Calculated properties

r2SCAN+rVV10//rev-vdW-DF2 run on splitting of chemisorbed Ta(CH3) into adsorbed Ta(CH2) and a hydrogen adatom on Si-terminated TaSi2(10-12) (remark: the same calculation in rev-vdW-DF2 missed its lab check; the barrier may be too low, as DFT didn't follow the whole path) finished: forward activation barrier from the adsorbed reactant = 1.16 eV